Simulation summary

Formula, Symmetry, System, Theory, Remark, Surface formation energy [J/m^2]
L21 GaCu₂Sc, -, "(110) face, 10.8 Å thin film", r²SCAN, -, 1.53
AuBa₂Si, "R3m, #160", "(112̄0) face, 8.9 Å thin film", HSE, doubtful: it includes the strain energy of another functional's geometry, 0.51
CoZr₂Sc, "Pnma, #62", "(100) face, 6.2 Å thin film", HSE, doubtful: it includes the strain energy of another functional's geometry, 1.81
Ni₂Fe₂Mn, "R3̄m, #166", "(0001) face, 12.0 Å thin film", BEEF-vdW, doubtful: it includes the strain energy of another functional's geometry, 2.16
ZnHg₂Cd₂S₅, "Cm, #8", "(010) face, 4.1 Å thin film", r²SCAN+SOC, doubtful: it includes the strain energy of another functional's geometry, 0.30
Zn₂SrF₆, "C2/m, #12", "(010) face, 4.0 Å thin film", HSE, -, 0.39
TaGeSb, "P4/nmm, #129", "(100) face, 11.1 Å thin film", PET-OMAD-S (machine-learned potential), -, 1.62
Mn2AlSi, I4/mmm, "(100) surface, 3.7 Å film", HSE, doubtful: it includes the strain energy of another functional's geometry, 0.89
Nb₃C₂, "R3̄c, #167", "(0001) face, 15.0 Å thin film", PET-OMat-S (machine-learned potential), -, 2.97
CoNbHfSi₂, "C2/m, #12", "(010) face, 3.8 Å thin film", MACE-MPA-0 (machine-learned potential), -, 2.24
GaSc₃, "Pm3̄m, #221", "(111) face, 10.0 Å thin film", HSE, doubtful: it includes the strain energy of another functional's geometry, 1.16
BeZnSn2As4, I-4, "(100) surface, 14.3 Å film", PBEsol+D3(BJ), doubtful: it includes the strain energy of another functional's geometry, 1.09
Pt₅Co, "Cmmm, #65", "(100) face, 7.7 Å thin film", MACE-MPA-0 (machine-learned potential), -, 2.07
CoRu₂, "P6̄m2, #187", "(112̄0) face, 6.6 Å thin film", HSEsol, doubtful: it includes the strain energy of another functional's geometry, 2.85
Rh2Ni, P-3m1, "(10-10) surface, 6.8 Å film", HSE, doubtful: it includes the strain energy of another functional's geometry, 2.13
Pd₄CoFe, "P4/mmm, #123", "(101) face, 10.5 Å thin film", PET-OMat-S (machine-learned potential), -, 1.82
Cu2HgGeSSe3, Cm, "(010) surface, 4.0 Å film", r²SCAN, -, 0.39
MgLaAg2, P63/mmc, "(10-10) surface, 8.3 Å film", r²SCAN, -, 1.09
BaPt4In6, I-42m, "(001) surface, 10.0 Å film", PET-OMat-S (machine-learned potential), -, 0.80
RuTi₃, "P4/mmm, #123", "(110) face, 8.6 Å thin film", r²SCAN, -, 2.03
NiSrH₆, "R3̄m, #166", "(112̄0) face, 7.0 Å thin film", BEEF-vdW, doubtful: it includes the strain energy of another functional's geometry, 0.65
Ga₆ZnCa₂, "C2/m, #12", "(110) face, 10.1 Å thin film", r²SCAN, "doubtful: the cells may differ in a second way, such as a distortion that only some of them made, so their differences needn't come from the stated change", 0.84
Mo₃NbTa₂, "P4/mmm, #123", "(110) face, 4.5 Å thin film", GGA-PBEsol, -, 2.95
Al₆Ir₅, "Immm, #71", "(001) face, 12.7 Å thin film", SevenNet-0 (machine-learned potential), -, 1.64